Calculated properties

## Ta diffusion along the Σ7 (21-30)[0001] symmetric tilt grain boundary in hcp Ru
RPBE results
remark: the same calculation in r2SCAN missed its lab check; may depend on the cell's width
migration barrier of the Ta_Ru–V_Ru complex in the [0001] direction: 2.18 eV
Ta interstitial(cy) migration barrier along [0001]: 2.16 eV
Ta interstitial(cy) migration barrier along [4-510]: 3.91 eV